First-principles data

Rb2AgNbS4, (010)-oriented film, approximately 14 Å thick, with Se on the outermost S sites; HSE06; calculated smallest valence-to-conduction band gap at the same k-point: 2.360 eV
NbWMo14 (P4/mmm), neutral Nb-on-Mo antisite (site 2 of 5), 32-atom cell, from the pure elements; PBEsol; E_f: -0.42 eV
ZrCu4Zn (F-43m), neutral Cu-site vacancy (V_{Cu}), calculated in a cell of 24 atoms; LDA; density of electronic states g(E) within roughly 0.4 eV on either side of the Fermi level: 0.416 states/eV per atom
Sr3ZnPtO6 (R-3c), substitutional Cd impurity at the Zn site (Cd_{Zn}), 1/4 substitution; HSE06; calculated largest gap near EF: 4.151 eV; calculated electronic gap between occupied and empty levels: 4.151 eV
ScCoP (Pnma); PBEsol; heat of formation: -1.25 eV per atom
YAu4Sn (P4/mmm); PBEsol (remark: without LO-TO splitting); highest phonon wavenumber at q = 0 (without LO–TO splitting): 178 cm-1
La3RhAl3Ge2 (P-62m), (10-10) face, 18.7 Å thick film; r2SCAN; vacuum work function: 2.60 eV
Ti3Pt3Ge2Si (Imm2), neutral Pt antisite on the Ge site (Pt_{Ge}), 36-atom host supercell, chemical potentials taken from the elemental phases; TM (remark: doubtful: it includes the strain energy of another functional's geometry); E_f: 2.54 eV
Co3Ni (Pmmn); mBEEF (remark: doubtful: it includes the strain energy of another functional's geometry); heat of formation: -0.05 eV per atom
SrTiSn3 (P63/mmc); r2SCAN; calculated bandgap: 0.00 eV
Y2Sc4As3Te3 (P-1); r2SCAN; average distance d_avg from Y to the 6 nearest atoms: 2.952 Å
Cu2Zn3 (Fdd2), neutral C interstitial, 30-atom cell; LDA; density of electronic states g(E) within roughly 0.4 eV on either side of the Fermi level: 0.220 states/eV per atom
Sr2MgSb2 (Cmc21); revTPSS; me*: 0.29 mₑ
LaScPt2Ge2 (P-3m1), (10-10) surface, 3.8 Å film; PBEsol; vacuum work function: 4.54 eV
Pb2CdS3 (Imm2), Se substituting for S (4-fold site), 1 in 15; revTPSS (remark: doubtful: it includes the strain energy of another functional's geometry); ΔE_sub: -0.02 eV
TaWReS6, substitutional As impurity at the S site (As_{S}) (next to 1 Re and 2 W) in a sheet, 1/30 substitution; r²SCAN+rVV10; vacuum work function: 5.83 eV
Cs2IrCl4Br2 (I4/mmm); PBEsol; heat of formation: -1.26 eV per atom
YNi3AlB (P6/mmm); LDA; density of electronic states g(E) within roughly 0.4 eV on either side of the Fermi level: 0.618 states/eV per atom
La3Cu (Imm2), (100) face, 3.6 Å thick film; r2SCAN; average nearest-neighbor distance: 2.950 Å; slab thickness d between the centres of the outermost atoms: 1.883 Å; minimum interatomic distance: 2.882 Å
ferroelectric orthorhombic ZrO2, substitutional Cu impurity at the Zr site (Cu_{Zr}), 1/8 substitution; PBEsol; ΔE_sub: 11.39 eV
K2NiF4-type Ca2SiO4; DSH; calculated largest gap near EF: 8.018 eV; calculated electronic gap between occupied and empty levels: 8.018 eV
Ba2Pt2In (C2/c), (100) face, 10.1 Å thick film; PBEsol; calculated bandgap: 0.00 eV
Be2Zn4SSe5 (P3m1), neutral S antisite on the Se site (S_{Se}) (site 5 of 5), 48-atom host supercell, chemical potentials taken from the elemental phases; TM (remark: doubtful: it includes the strain energy of another functional's geometry); E_f: -0.17 eV
HgSbTeI (Cm), (010) surface, 6.4 Å film; LDA; CBM depth below vacuum: 4.25 eV